First-principles data

an isolated pair of neutral Cu and Ir atoms (lowest electronic state found) was studied in scalar-relativistic r²SCAN, where its energy of the next electron configuration found above the lowest (1.2 Å apart) equals 0.52 eV, its energy of the next electron configuration found above the lowest (1.3 Å apart) equals 0.51 eV, its energy of the next electron configuration found above the lowest (1.4 Å apart) equals 0.39 eV, its energy of the next electron configuration found above the lowest (1.5 Å apart) equals 0.16 eV, its energy of the next electron configuration found above the lowest (1.6 Å apart) equals 0.03 eV and its energy of the next electron configuration found above the lowest (1.8 Å apart) equals 0.18 eV.
Within r²SCAN on HSE06 geometries, substitutional copper in cubic diamond (C) (charge 0, spin 3/2, about Td symmetry, nucleus: C with 4 C at 1.53 to 1.55 Å, 3.92 Å from the atom with the most spin, mean of 12 alike) is found to have a net spin on the atom (in its Voronoi cell) of 0.034 electrons.
wurtzite GaN with Mg on 8.33% of the cation sites and Si on 8.33% of the cation sites (stress-free, one quasi-random Ga40Mg4Si4N48 cell, single domain) was studied in GGA-PBEsol (remark: not checked against measurements), where its elastic constant C11 equals 332 GPa, its elastic constant C12 equals 125 GPa, its elastic constant C13 equals 93 GPa, its elastic constant C33 equals 359 GPa and its elastic constant C44 equals 88 GPa.
Within r²SCAN+rVV10, antipolar Pbca ZrO2 co-doped with 3.12% Al and 3.12% Y on the cation sublattice and charge-compensated by 1.56% vacancies on the O sublattice (stress-free, Zr30AlYO63 SQS supercell, one configuration) is found to have an effective coordination number of Al of 4.9, a mean bond length of Al of 1.903 Å, an effective coordination number of Zr of 6.7, a mean bond length of Zr of 2.145 Å, an effective coordination number of Y of 6.9 and a mean bond length of Y of 2.276 Å.